Calculated properties

HSE06 hybrid DFT run on orthorhombic Zn₂PAs₃ in Cmc2₁, #36 (remark: doubtful: it includes the strain energy of another functional's geometry) finished: formation enthalpy = -0.1 eV per atom
r2SCAN meta-GGA run on orthorhombic ZrTaPt₈ in Cmmm, #65 finished: formation enthalpy = -0.4 eV per atom
DFT (PBEsol) run on tetragonal CaLaN in P4/nmm, #129 finished: formation enthalpy = -0.8 eV per atom
PET-MAD-S 1.6 (machine-learned potential) run on monoclinic Nb₃W₇ in C2/m, #12 finished: formation enthalpy = 0.0 eV per atom
r²SCAN+rVV10 run on trigonal NbWMoTe₆ in P3m1, #156 finished: formation enthalpy = -0.3 eV per atom
r2SCAN meta-GGA run on tetragonal Y₂BiC₂ in I4/mmm, #139 finished: formation enthalpy = 0.2 eV per atom
HSE06 hybrid DFT run on ScCu2O4 in I41/a finished: formation enthalpy = -1.6 eV per atom
LAK run on monoclinic Ga₂Al₃BAs₆ in Cm, #8 (remark: doubtful: it includes the strain energy of another functional's geometry) finished: formation enthalpy = -0.4 eV per atom